| Compound | Symmetry | Functional | Remark | Energy of mixing ΔE_mix (reference states: CaSe and SrSe, both in space group P63/mmc) [meV per atom] |
|---|---|---|---|---|
| Sr₂CaSe₃ | Cmcm | HSE06 | - | 10.29 |
| SrCa₅Se₆ | P6̄2m | LDA | doubtful: it includes the strain energy of another functional's geometry | 6.774 |